First-principles data

Measurements on unstrained BeSe (F-43m) find a band gap of 4.2 eV. According to GW (G0W0 from PBE), zinc blende BeSe (space group No. 216) (+2.4% strain applied along the [110] axis) has a calculated Eg of 3.57 eV.
According to PET-OMAD-S (machine-learned potential), AlB2P2As (space group I-4m2) has a formation energy from the elements of -0.18 eV/atom.
According to PBE, AlAs2B (space group No. 160) ((0001) plane strained biaxially by -2.25%) has a cell volume per atom of 18.0 Å³/atom.
According to HSE06@PBE, CNNaO (space group No. 160) has a calculated Eg of 5.95 eV.